Computed values

Formula	Case	Method	Remark	Result
CH3NC(CH2)NCH3 + O → CH3NC(CH2)NCH2 + OH reaction with all species adsorbed on Ru(10-11)	-	RPBE//rev-vdW-DF2	not checked against measurements	reaction energy for separately adsorbed reactants and products 0.48 eV
AlMe2Cl adsorbed on bare WC(0001), ending in W	1.14 intact molecules per nm²	rev-vdW-DF2	the same calculation in r2SCAN+rVV10 missed its lab check; at best metastable, as a reacted form is lower in r2SCAN+rVV10	adsorption energy referenced to ½ [Me2AlCl]2 -1.50 eV
an isolated pair of neutral V and Sb atoms	lowest electronic state found, head-on collision, by centre-of-mass energy	scalar-relativistic Hartree-Fock	not checked against measurements	distance of closest approach at 1000 eV 0.612 Å; distance of closest approach at 3000 eV 0.4283 Å
gas-phase dissociative ionization e⁻ + MoCp(CO)(NO) → MoCp(NO) + CO⁺ + 2 e⁻	-	r2SCAN-D4//ωB97X-D3(BJ)	not checked against measurements; the double hybrid and the other functionals disagree; a ground state's spin is unsure	thermodynamic threshold energy at 0 K 16.18 eV